First-principles data

Sr2NdBiO6 [P21/c] was studied in DFT-r2SCAN, where its ΔEf equals -2.58 eV per atom.